Computed values

A free-standing 0.97 nm diameter [0001] nanowire of Pd2Al3 (P-3m1) (24 atoms per repeat, as Al14Pd10, 300 K, current along the wire) was studied in RPBE on rescaled r2SCAN geometries (remark: not checked against measurements), where its ballistic Landauer conductance at μ − EF = -0.2 eV equals 6.22 G₀, its ballistic Landauer conductance at μ − EF = -0.1 eV equals 6.59 G₀, its ballistic Landauer conductance at μ − EF = +0.1 eV equals 6.24 G₀ and its ballistic Landauer conductance at μ − EF = +0.2 eV equals 6.02 G₀.

An unsupported nanowire of diameter 1.36 nm with its axis along [100], made of TiSi2 (titanium disilicide) (Cmcm) (periodic Ti12Si24 cell of 36 atoms, current parallel to the wire, at 300 K) was studied in r2SCAN (remark: not checked against measurements; magnetic here, unlike the bulk, perhaps spuriously; functionals differ widely on its moments; its moments gain little, and may vanish with more k-points), where its ballistic Landauer conductance at μ − EF = -0.2 eV equals 8.35 G₀, its ballistic Landauer conductance at μ − EF = -0.1 eV equals 8.82 G₀, its ballistic Landauer conductance at μ − EF = +0.1 eV equals 7.15 G₀ and its ballistic Landauer conductance at μ − EF = +0.2 eV equals 6.37 G₀.

Within r2SCAN, an unsupported nanowire of diameter 0.63 nm with its axis along [111], made of Nb3Al (triniobium aluminide) (Pm-3n) (periodic Al4Nb12 cell of 16 atoms, current parallel to the wire, at 300 K) (remark: not checked against measurements; partly reconstructed from the ideal cut; magnetic here, unlike the bulk, perhaps spuriously; functionals differ widely on its moments; its moments gain little, and may vanish with more k-points) is found to have a ballistic Landauer conductance at μ − EF = -0.2 eV of 1.65 G₀, a ballistic Landauer conductance at μ − EF = -0.1 eV of 0.780 G₀, a ballistic Landauer conductance at μ − EF = +0.1 eV of 0.685 G₀ and a ballistic Landauer conductance at μ − EF = +0.2 eV of 0.906 G₀.

Within RPBE on rescaled r2SCAN geometries, a free-standing 0.43 nm diameter [001] nanowire of Al3Ti (I4/mmm) (D022 structure, 8 atoms per repeat, as Al6Ti2, 300 K, current along the wire) (remark: not checked against measurements; partly reconstructed from the ideal cut) is found to have a ballistic Landauer conductance at μ − EF = -0.2 eV of 2.75 G₀, a ballistic Landauer conductance at μ − EF = -0.1 eV of 2.16 G₀, a ballistic Landauer conductance at μ − EF = +0.1 eV of 2.00 G₀ and a ballistic Landauer conductance at μ − EF = +0.2 eV of 1.91 G₀.

An unsupported nanowire of diameter 1.92 nm with its axis along [111], made of NiAl (nickel monoaluminide) (Pm-3m) (periodic Al61Ni61 cell of 122 atoms, current parallel to the wire, at 300 K) was studied in r2SCAN (remark: not checked against measurements), where its ballistic Landauer conductance at μ − EF = -0.2 eV equals 26.9 G₀, its ballistic Landauer conductance at μ − EF = -0.1 eV equals 23.7 G₀, its ballistic Landauer conductance at μ − EF = +0.1 eV equals 28.1 G₀ and its ballistic Landauer conductance at μ − EF = +0.2 eV equals 29.7 G₀.

Within PBEsol on rescaled r2SCAN geometries, a free-standing 1.46 nm diameter [110] nanowire of PtAl2 (Fm-3m) (41 atoms per repeat, as Al27Pt14, 300 K, current along the wire) (remark: not checked against measurements) is found to have a ballistic Landauer conductance at μ − EF = -0.2 eV of 9.64 G₀, a ballistic Landauer conductance at μ − EF = -0.1 eV of 9.89 G₀, a ballistic Landauer conductance at μ − EF = +0.1 eV of 9.46 G₀ and a ballistic Landauer conductance at μ − EF = +0.2 eV of 10.9 G₀.

Within RPBE on rescaled r2SCAN geometries, an unsupported nanowire of diameter 0.81 nm with its axis along [111], made of OsAl (Pm-3m) (periodic Al10Os10 cell of 20 atoms, current parallel to the wire, at 300 K) (remark: not checked against measurements; partly reconstructed from the ideal cut; functionals differ widely on its moments) is found to have a ballistic conductance Gb of 4.23 G₀, a ballistic electrical conductance divided by cross-section area of 0.617 ×10¹⁵ S/m², a specific ballistic conductance (G/A) divided by its bulk value of 0.456, a conductivity ratio σ/σ_bulk assuming equal, constant relaxation times of 0.209 and a relative contribution of the majority spin channel to the total ballistic conductance of 48 %.

Within r2SCAN, an unsupported nanowire of diameter 0.44 nm with its axis along [110], made of RhSi (rhodium monosilicide) (P2_13) (periodic Rh4Si4 cell of 8 atoms, current parallel to the wire, at 300 K) (remark: not checked against measurements; partly reconstructed from the ideal cut; magnetic here, unlike the bulk, perhaps spuriously; another spin state competes; another spin state is nearly tied, and may conduct very differently) is found to have a ballistic conductance Gb of 1.38 G₀, a ballistic electrical conductance divided by cross-section area of 0.690 ×10¹⁵ S/m², a specific ballistic conductance (G/A) divided by its bulk value of 7.03, a conductivity ratio σ/σ_bulk assuming equal, constant relaxation times of 11.7 and a relative contribution of the majority spin channel to the total ballistic conductance of 36 %.

An unsupported nanowire of diameter 0.41 nm with its axis along [001], made of HfSi2 (hafnium disilicide) (Cmcm) (periodic HfSi2 cell of 3 atoms, current parallel to the wire, at 300 K) was studied in PBEsol + non-self-consistent spin-orbit coupling on rescaled r2SCAN geometries (remark: not checked against measurements; functionals differ widely on its moments; very sensitive to the Fermi level), where its ballistic Landauer conductance at μ − EF = -0.2 eV equals 2.20 G₀, its ballistic Landauer conductance at μ − EF = -0.1 eV equals 1.85 G₀, its ballistic Landauer conductance at μ − EF = +0.1 eV equals 2.48 G₀ and its ballistic Landauer conductance at μ − EF = +0.2 eV equals 3.00 G₀.

An unsupported nanowire of diameter 0.47 nm with its axis along [100], made of Cu3Al (Pmmn) (a shorter than b, 6 atoms per repeat, as Al2Cu4, 300 K, current along the wire) was studied in r2SCAN (remark: not checked against measurements), where its ballistic Landauer conductance at μ − EF = -0.2 eV equals 3.99 G₀, its ballistic Landauer conductance at μ − EF = -0.1 eV equals 4.00 G₀, its ballistic Landauer conductance at μ − EF = +0.1 eV equals 4.22 G₀ and its ballistic Landauer conductance at μ − EF = +0.2 eV equals 4.70 G₀.

A free-standing 0.97 nm diameter [10-10] nanowire of TaSi2 (P6222) (42 atoms per repeat, as Ta14Si28, 300 K, current along the wire) was studied in RPBE on rescaled r2SCAN geometries (remark: not checked against measurements; partly reconstructed from the ideal cut), where its ballistic conductance Gb equals 3.05 G₀, its ballistic electrical conductance divided by cross-section area equals 0.317 ×10¹⁵ S/m², its specific ballistic conductance (G/A) divided by its bulk value equals 0.898 and its conductivity ratio σ/σ_bulk assuming equal, constant relaxation times equals 0.514.

An unsupported nanowire of diameter 0.46 nm with its axis along [100], made of Nb (columbium) (Im-3m) (temperature 300 K, axial current flow, 3 atoms in the 1D unit cell) was studied in PBEsol on rescaled r2SCAN geometries (remark: not checked against measurements; functionals differ widely on its moments), where its ballistic conductance Gb equals 3.75 G₀, its ballistic electrical conductance divided by cross-section area equals 1.80 ×10¹⁵ S/m², its specific ballistic conductance (G/A) divided by its bulk value equals 0.910 and its conductivity ratio σ/σ_bulk assuming equal, constant relaxation times equals 0.813.

Within r2SCAN, an unsupported nanowire of diameter 0.58 nm with its axis along [2-1-10], made of Pt2Al3 (P-3m1) (periodic Al4Pt3 cell of 7 atoms, current parallel to the wire, at 300 K) (remark: not checked against measurements; magnetic here, unlike the bulk, perhaps spuriously; functionals differ widely on its moments; another spin state competes) is found to have a ballistic Landauer conductance at μ − EF = -0.2 eV of 3.30 G₀, a ballistic Landauer conductance at μ − EF = -0.1 eV of 3.76 G₀, a ballistic Landauer conductance at μ − EF = +0.1 eV of 4.42 G₀ and a ballistic Landauer conductance at μ − EF = +0.2 eV of 5.32 G₀.

Within PBEsol on rescaled r2SCAN geometries, a free-standing 0.47 nm diameter [100] nanowire of OsSi (Pm-3m) (4 atoms per repeat, as Os2Si2, 300 K, current along the wire) (remark: not checked against measurements; run without spin, though it may be magnetic) is found to have a ballistic conductance Gb of 3.83 G₀, a ballistic electrical conductance divided by cross-section area of 1.72 ×10¹⁵ S/m², a specific ballistic conductance (G/A) divided by its bulk value of 3.87 and a conductivity ratio σ/σ_bulk assuming equal, constant relaxation times of 1.82.

Within PBEsol + non-self-consistent spin-orbit coupling on rescaled r2SCAN geometries, an unsupported nanowire of diameter 1.5 nm with its axis along [100], made of Os2Al3 (I4/mmm) (periodic Al24Os16 cell of 40 atoms, current parallel to the wire, at 300 K) (remark: not checked against measurements; functionals differ widely on its moments; its moments gain little, and may vanish with more k-points) is found to have a ballistic Landauer conductance at μ − EF = -0.2 eV of 14.2 G₀, a ballistic Landauer conductance at μ − EF = -0.1 eV of 13.3 G₀, a ballistic Landauer conductance at μ − EF = +0.1 eV of 12.9 G₀ and a ballistic Landauer conductance at μ − EF = +0.2 eV of 13.3 G₀.

An unsupported nanowire of diameter 0.62 nm with its axis along [100], made of Al3Hf (I4/mmm) (tI8 D0₂₂ lattice, 7 atoms per period, as Al5Hf2, at 300 K, current parallel to the wire) was studied in RPBE on rescaled r2SCAN geometries (remark: not checked against measurements; very sensitive to the Fermi level; run without spin, though it may be magnetic), where its ballistic Landauer conductance at μ − EF = -0.2 eV equals 1.15 G₀, its ballistic Landauer conductance at μ − EF = -0.1 eV equals 1.16 G₀, its ballistic Landauer conductance at μ − EF = +0.1 eV equals 4.03 G₀ and its ballistic Landauer conductance at μ − EF = +0.2 eV equals 3.72 G₀.

A free-standing 0.78 nm diameter [110] nanowire of W2N (I41/amd) (24 atoms per repeat, as W16N8, 300 K, current along the wire) was studied in RPBE on rescaled r2SCAN geometries (remark: not checked against measurements; partly reconstructed from the ideal cut; functionals differ widely on its moments; its moments gain little, and may vanish with more k-points), where its ballistic conductance Gb equals 1.56 G₀, its ballistic electrical conductance divided by cross-section area equals 0.248 ×10¹⁵ S/m², its specific ballistic conductance (G/A) divided by its bulk value equals 0.285, its conductivity ratio σ/σ_bulk assuming equal, constant relaxation times equals 0.0959 and its relative contribution of the majority spin channel to the total ballistic conductance equals 64 %.

Within RPBE on rescaled r2SCAN geometries, a free-standing 0.47 nm diameter [100] nanowire of ScAl (Pm-3m) (3 atoms per repeat, as Al2Sc, 300 K, current along the wire) (remark: not checked against measurements; the relaxation wasn't fully converged) is found to have a ballistic conductance Gb of 2.52 G₀, a ballistic electrical conductance divided by cross-section area of 1.12 ×10¹⁵ S/m², a specific ballistic conductance (G/A) divided by its bulk value of 2.95, a conductivity ratio σ/σ_bulk assuming equal, constant relaxation times of 2.97 and a relative contribution of the majority spin channel to the total ballistic conductance of 60 %.

An unsupported nanowire of diameter 0.45 nm with its axis along [2-1-10], made of Re (rhenium) (P6_3/mmc) (temperature 300 K, axial current flow, 3 atoms in the 1D unit cell) was studied in PBEsol on rescaled r2SCAN geometries (remark: not checked against measurements; functionals differ widely on its moments), where its ballistic Landauer conductance at μ − EF = -0.2 eV equals 4.11 G₀, its ballistic Landauer conductance at μ − EF = -0.1 eV equals 4.11 G₀, its ballistic Landauer conductance at μ − EF = +0.1 eV equals 4.00 G₀ and its ballistic Landauer conductance at μ − EF = +0.2 eV equals 3.95 G₀.

A free-standing 0.98 nm diameter [100] nanowire of PtSi (Pnma) (28 atoms per repeat, as Pt14Si14, 300 K, current along the wire) was studied in RPBE on rescaled r2SCAN geometries (remark: not checked against measurements; partly reconstructed from the ideal cut), where its ballistic conductance Gb equals 3.09 G₀, its ballistic electrical conductance divided by cross-section area equals 0.311 ×10¹⁵ S/m², its specific ballistic conductance (G/A) divided by its bulk value equals 0.717 and its conductivity ratio σ/σ_bulk assuming equal, constant relaxation times equals 0.399.

An unsupported nanowire of diameter 0.58 nm with its axis along [2-1-10], made of Ta2N (tantalum heminitride) (P-3m1) (periodic Ta4N2 cell of 6 atoms, current parallel to the wire, at 300 K) was studied in PBEsol on rescaled r2SCAN geometries (remark: not checked against measurements), where its ballistic conductance Gb equals 4.77 G₀, its ballistic electrical conductance divided by cross-section area equals 1.43 ×10¹⁵ S/m², its specific ballistic conductance (G/A) divided by its bulk value equals 2.06, its conductivity ratio σ/σ_bulk assuming equal, constant relaxation times equals 1.88 and its relative contribution of the majority spin channel to the total ballistic conductance equals 52 %.

Within RPBE on rescaled r2SCAN geometries, a free-standing 1.91 nm diameter [2-1-10] nanowire of MoP (P-6m2) (64 atoms per repeat, as Mo32P32, 300 K, current along the wire) (remark: not checked against measurements) is found to have a ballistic Landauer conductance at μ − EF = -0.2 eV of 14.8 G₀, a ballistic Landauer conductance at μ − EF = -0.1 eV of 15.1 G₀, a ballistic Landauer conductance at μ − EF = +0.1 eV of 15.7 G₀ and a ballistic Landauer conductance at μ − EF = +0.2 eV of 16.5 G₀.